1. AuRbBr3Cl (P21, no. 4): HSE06 computed band gap 2.45 eV
2. Bi2Mn2Ra (P-3m1, no. 164): r2SCAN largest atom-resolved magnetic moment 4.38 μB, saturation magnetisation μ_0M_s 0.00 T, energy gain of the FM state over the most stable alternative spin configuration -164 meV per magnetic atom
3. Mn2Ba8O9 (P-3m1, no. 164): r2SCAN volume 21.2 Å³/atom
4. TaHfGaO6 (P312, no. 149): DD-r²SCANH with spin-orbit coupling computed band gap 5.36 eV
5. Ca2Cs2TeO6 (C2/m, no. 12): HSE06 computed direct gap E_g^dir 4.67 eV
6. Al2B2P2O11 (Imm2, no. 44): r2SCAN E_f -2.69 eV atom⁻¹
7. HfMoB4 (P6/mmm): r2SCAN magnetic moment per atom 0.00 μ_B/atom
8. Sb2C6AsF9 (Pm, no. 6): r²SCAN+rVV10 volume 13.8 Å³/atom